At the LDA level, In substituting for Ag in Ti2Ag (space group I4/mmm) (1 in 9) (remark: doubtful: it includes the strain energy of another functional's geometry) shows an energy of substitution of -0.24 eV.

At the PET-OMat-S (machine-learned potential) level, substitutional B on the C site (B_C) (next to 3 Cr and 3 Mo) in trigonal C3CrMoTa (space group P3m1, No. 156) (1-in-12 doping, with +1% equibiaxial strain parallel to (0001)) shows an energy of substitution of -0.77 eV.

At the PBEsol level, substitutional Si on the As site (Si_As) (next to 2 Ga and 2 In) in orthorhombic As3BiGaIn3 (space group Amm2, No. 38) (sublattice concentration 1/12) shows an energy of substitution of 0.75 eV.

At the PET-MAD-S 1.6 (machine-learned potential) level, substitutional Al on the Si site (Al_Si) in tetragonal Ni2Si2Y (space group I4/mmm, No. 139) (sublattice concentration 1/10) shows an energy of substitution of 0.75 eV.

According to r2SCAN, substitutional Ag on the Hg site (Ag_Hg) in monoclinic AlHgInS2Se2 (space group C2, No. 5) (sublattice concentration 1/5) (remark: doubtful: it includes the strain energy of another functional's geometry) has an energy of substitution of 0.98 eV.

At the r2SCAN level, substitutional W on the Nb site (W_Nb) in trigonal C3NbTa2 (space group P-3m1, No. 164) (sublattice concentration 1/4) shows an energy of substitution of 1.84 eV.

According to PET-OMat-S (machine-learned potential), substitutional Rh on the Co site (Rh_Co) in tetragonal Al4CoNi3 (space group P4/mmm, No. 123) (sublattice concentration 1/4) has an energy of substitution of -0.80 eV.

At the PBEsol level, substitutional S on the N site (S_N) (next to 2 Ge and 1 Si) in hexagonal Ge3N8Si3 (space group P-6, No. 174) (sublattice concentration 1/16) shows an energy of substitution of 3.79 eV.

According to r2SCAN+rVV10, substitutional Si on the As site (Si_As) in orthorhombic AgAsIP (space group Pmm2, No. 25) (sublattice concentration 1/8) (remark: doubtful: it includes the strain energy of another functional's geometry) has an energy of substitution of 0.69 eV.

According to r2SCAN+D3(BJ)-ATM, substitutional Hg on the Cd site (Hg_Cd) (site 3 of 3) in trigonal CdTe2Zn (space group P3m1, No. 156) (sublattice concentration 1/12) (remark: doubtful: it includes the strain energy of another functional's geometry) has an energy of substitution of 0.74 eV.

According to optB86b-vdW, substitutional B on the Si site (B_Si) in rhombohedral Ge2SiSn (space group R3m, No. 160) (sublattice concentration 1/7) (remark: doubtful: it includes the strain energy of another functional's geometry) has an energy of substitution of 0.95 eV.

At the PBEsol level, substitutional Bi on the W site (Bi_W) in hexagonal CN2NbW2 (space group P-6m2, No. 187) (1 in every 8, with -2.4% equibiaxial strain parallel to (0001) in the ordered crystal's frame) shows an energy of substitution of 7.76 eV.